Simulation summary

MgZn2O3 (P3m1), +3% (0001) biaxial strain, out-of-plane dimension fixed | DFT (PBEsol) | strain energy 19.70 meV atom⁻¹ | average in-plane stress (tensile positive) 8.606 GPa
PbCdS2 (P3m1) | r2SCAN+rVV10 | density 6.355 g/cm^3 | mean NN distance 2.638 Å | a 3.996 Å | unit-cell edge length c 14.50 Å | average S-site bond length (first coordination sphere) 2.725 Å
ordered Zr0.5Ti0.5Ni3 (Cmmm) | HISS+SOC | cell volume per atom 12.0 Å3/atom
Cu5In (C2/m) | WC | calculated energy band gap 0.00 eV
MgCdSi2As4 (I-4), -1.2% uniaxial strain along [110] | DFT (PBEsol) (remark: doubtful) | static dielectric constant 13.9
Al7P2As3Sb2 (R3m) | BLYP | hole effective mass (harmonic mean over directions) 0.290 mₑ
Ta8Al2SiGe (P422) | DFT (r2SCAN) | enthalpy of formation -0.37 eV per atom
MoIrCuAl3 (P2/m) | SevenNet-0 (machine-learned potential) (remark: without LO-TO splitting) | highest-frequency Γ mode without LO–TO splitting 381 cm⁻¹